{"compound": "alpha-Al₂O₃", "space_group": "R3̄c", "system": "vacancy on the O sublattice paired with Al-site Ge (V_O–Ge_Al), charge -2, spin 1/2, about C1 symmetry, nucleus: Al with 5 O at 1.87 to 2.05 Å, 2.34 Å from the atom with the most spin", "method": "r²SCAN on HSE06 geometries", "quadrupole coupling eQVzz/h of ²⁷Al [MHz]": -16.1, "net spin on the atom (in its Voronoi cell) [electrons]": 0.040}